First-principles data

Calculations on orthorhombic V2MoMnB4 (space group No. 25) with r²SCAN yield a zz component of the Mo electric-field-gradient tensor in its principal axis system of 2.37 ×10²¹ V/m², a quadrupole asymmetry parameter for molybdenum of 0.33, an abs(C_Q) for Mo of 1.26 MHz, a highest ν_NQR(Mo) of 0.370 MHz, a zz component of the Mn electric-field-gradient tensor in its principal axis system of -2.43 ×10²¹ V/m² and a quadrupole asymmetry parameter for manganese of 0.66.

Calculations on monoclinic BaFe2Si2O7 (space group No. 14) with r²SCAN+U yield a zz component of the Ba electric-field-gradient tensor in its principal axis system of -9.92 ×10²¹ V/m², a quadrupole asymmetry parameter for barium of 0.53, an abs(C_Q) for Ba of 56.6 MHz and a highest ν_NQR(Ba) of 29.6 MHz.

With r²SCAN, we obtain for monoclinic Pd5Si (space group No. 8) a zz component of the Si electric-field-gradient tensor in its principal axis system of -3.24 ×10²¹ V/m² and a quadrupole asymmetry parameter for silicon of 0.60.

Calculations on Cu2ZnAlSe4 (space group I-42m) with r²SCAN yield a zz component of the Se electric-field-gradient tensor in its principal axis system of 5.60 ×10²¹ V/m² and a quadrupole asymmetry parameter for selenium of 0.17.

With r²SCAN, we obtain for orthorhombic Sc5VRu6 (space group No. 65) a zz component of the V electric-field-gradient tensor in its principal axis system of 0.54 ×10²¹ V/m², a quadrupole asymmetry parameter for vanadium of 0.69, an abs(C_Q) for V of 0.682 MHz and a highest ν_NQR(V) of 0.139 MHz.

Calculations on NaAg(NO3)2 (space group C2/c) with r²SCAN yield a zz component of the N electric-field-gradient tensor in its principal axis system of -0.69 ×10²¹ V/m², a quadrupole asymmetry parameter for nitrogen of 0.17, an abs(C_Q) for N of 0.341 MHz and a highest ν_NQR(N) of 0.271 MHz.

Calculations on tetragonal Y5Ni2Bi (space group No. 140) with r²SCAN yield a zz component of the Ni electric-field-gradient tensor in its principal axis system of 2.80 ×10²¹ V/m², a quadrupole asymmetry parameter for nickel of 0.89, an abs(C_Q) for Ni of 11.0 MHz, a highest ν_NQR(Ni) of 6.16 MHz, a zz component of the Bi electric-field-gradient tensor in its principal axis system of 1.38 ×10²¹ V/m² and a quadrupole asymmetry parameter for bismuth of 0.00.

Calculations on CoIr2 (space group I4/mmm) with r²SCAN yield a zz component of the Co electric-field-gradient tensor in its principal axis system of 2.50 ×10²¹ V/m², a quadrupole asymmetry parameter for cobalt of 0.00, an abs(C_Q) for Co of 25.4 MHz and a highest ν_NQR(Co) of 5.45 MHz.